First-principles data

Calculations on Fe2CoPd (space group #123) with DFT-PBE (remark: without LO-TO splitting) yield a highest-frequency Γ mode without LO–TO splitting of 252 cm^-1.
Calculations on PtNiGeSi (space group Pmc21) with MACE-MPA-0 (machine-learned potential) (remark: without LO-TO splitting) yield a highest-frequency Γ mode without LO–TO splitting of 357 cm^-1.
With MACE-MPA-0 (machine-learned potential), we obtain for Ti2CoCuSb2 (space group #160) (remark: without LO-TO splitting) a highest-frequency Γ mode without LO–TO splitting of 238 cm^-1.
Calculations on LaSH (space group P4/nmm) with DFT-PBE (remark: without LO-TO splitting) yield a highest-frequency Γ mode without LO–TO splitting of 968 cm^-1.
With PET-OMat-S (machine-learned potential), we obtain for Ni3Sn2Bi2 (space group #12) (remark: without LO-TO splitting) a highest-frequency Γ mode without LO–TO splitting of 204 cm^-1.
Calculations on Mg2SnSiN4 (space group #82) with SevenNet-0 (machine-learned potential) (remark: without LO-TO splitting) yield a highest-frequency Γ mode without LO–TO splitting of 771 cm^-1.
Calculations on In2GaAsSb2 (space group #156) with DFT-PBEsol (remark: without LO-TO splitting) yield a highest-frequency Γ mode without LO–TO splitting of 207 cm^-1.
Calculations on Sb4S3Se3 (space group Pmn21) with SevenNet-0+D3(BJ) (machine-learned potential) (remark: without LO-TO splitting) yield a highest-frequency Γ mode without LO–TO splitting of 267 cm^-1.